PBEsol run on GaAl3N4 (R3m), -1% equibiaxial strain in (0001) finished: ΔE vs. the undeformed cell = 3.337 meV per atom, average in-plane stress (tensile positive) = -4.967 GPa
r2SCAN run on LiNbO3-type lithium metatantalate, +0.8% equibiaxial strain in (10-10) finished: ΔE vs. the undeformed cell = 1.277 meV per atom, average in-plane stress (tensile positive) = 2.406 GPa
LDA run on metacinnabar (mercury(II) sulfide), shear strain of +3.6% between the [110] and [001] directions finished: ΔE vs. the undeformed cell = 2.402 meV per atom, stress in shear = 0.863 GPa
MACE-MPA-0+D3(BJ) (machine-learned potential) run on Zn2SSe (R3m), +1% equibiaxial strain in (0001) finished: ΔE vs. the undeformed cell = 1.843 meV per atom, average in-plane stress (tensile positive) = 1.375 GPa